With GGA-PBEsol, we obtain for a Co dopant on a Sn site in kesterite Cu₂ZnSnSe₄ (No. 82) (1 in 5) (remark: doubtful: the moment doesn't fit the electron count, so bands are partly filled on this k-mesh) a computed highest occupied to lowest unoccupied eigenvalue gap of 0.000 eV.
Calculations on a Gd dopant on a Th site in Rb₂CaThSe₄ (No. 10) (1 in 4) with r²SCAN (remark: doubtful) yield a net spin magnetic moment per cell of 6.62 Bohr magnetons and a largest atomic spin magnetic moment of 6.992 Bohr magnetons.
Calculations on TiMo₈(010) (No. 12) (6.6 Å film) with HSE (remark: doubtful: it includes the strain energy of another functional's geometry) yield a surface energy per unit area of 3.31 J/m².
With GGA-PBEsol, we obtain for Ra₂YMoO₆ (No. 225) a K0 of 149 GPa.
With LC-ωPBE, we obtain for a neutral Cl interstitial in CsLiTeCl6 (P312) (27-atom cell) (remark: doubtful: the run may have ended in a false, metastable or unconverged electronic or spin state) a computed widest band gap in the vicinity of the Fermi level of 3.962 eV, a computed highest occupied to lowest unoccupied eigenvalue gap of 0.000 eV, a net spin magnetic moment per cell of 0.000 Bohr magnetons and a largest atomic spin magnetic moment of 0.000 Bohr magnetons.
Calculations on Nb substituting for Mo in a sheet of MoTe2 (1 in 12) with HSE (remark: doubtful: the k-mesh, or the interpolation on it, may be too coarse) yield a computed widest band gap in the vicinity of the Fermi level of 1.276 eV.
With optB88-vdW, we obtain for Y3Sc3In2N8 (P2/m) an electron effective mass of 0.29 m_0.
Calculations on a neutral Mo vacancy (6-fold site) in ZrMoN₂ (No. 157) (36-atom cell, from the pure elements) with GGA-PBEsol yield a formation enthalpy of 4.12 eV.
Calculations on Ta₄VMn₅ (No. 123) with GGA-PBEsol yield a volume per atom of 13.4 Å³ per atom.
Calculations on Se substituting for Br in HfTiBr6 (P-31m) (5.56% Se) with rVV10 yield a DOS near EF (about ±0.4 eV) of 0.396 states/eV per atom, a spin polarization near the Fermi level of 35.14 %, a net spin magnetic moment per cell of 0.996 Bohr magnetons and a largest atomic spin magnetic moment of 1.054 Bohr magnetons.
With r²SCAN+D3(BJ), we obtain for WZnAl₂ (No. 119) a volume per atom of 14.3 Å³ per atom.
Calculations on CdHgSeTe(110) (No. 26) (7.7 Å film) with BEEF-vdW yield an ionization potential of 5.54 eV.
With HSE, we obtain for Sr₃Ga₃N₅ (No. 2) a cell parameter a of 5.925 angstrom, a length of lattice vector b of 7.195 angstrom and a unit-cell parameter c of 8.675 angstrom.
Calculations on HgZnSeTe(010) (No. 31) (8.7 Å film) with HSE yield a computed min. direct gap of 1.691 eV.
With SevenNet-l3i5+D3(BJ) (machine-learned potential), we obtain for a neutral Se vacancy (next to 1 Cd and 3 Hg) in CdHgSSe (No. 8) (32-atom cell, from the pure elements) a formation enthalpy of 1.55 eV.
With rev-vdW-DF2, we obtain for Sc substituting for Ti in ZrTiTe4 (P2/m) (1 in 4) a substitution energy of -0.96 eV.
With GGA-PBEsol, we obtain for Ti₂CrN₃ (No. 164) a DOS near EF (about ±0.4 eV) of 0.429 states/eV per atom, a spin polarization near the Fermi level of 0.33 % and a largest atomic spin magnetic moment of 1.970 Bohr magnetons.
Calculations on Cs4Cu3AgO4 (Fmm2) with MACE-MPA-0 (machine-learned potential) yield a volume per atom of 26.3 Å³ per atom.
With TPSS, we obtain for HgAl₂SnO₆ (No. 148) (remark: doubtful: it includes the strain energy of another functional's geometry) an E_form of -2.03 eV atom⁻¹.
With GGA-PBEsol, we obtain for FePtNi₂ (No. 139) an E_form of -0.13 eV atom⁻¹.
With GGA-PBEsol, we obtain for NbCo₆Al₅(010) (No. 65) (6.1 Å film) (remark: doubtful) a largest atomic spin magnetic moment of 0.123 Bohr magnetons.
With HSE, we obtain for MgScIr₂Ga₂ (No. 164) a computed band-gap energy of 0.00 eV.
Calculations on Ba₄Zn₂N₂AsP (No. 6) with HSE yield a computed band-gap energy of 1.41 eV.
Calculations on BaMnP(100) (No. 129) (5.7 Å film) with GGA-PBEsol yield a workfunction of 2.81 eV.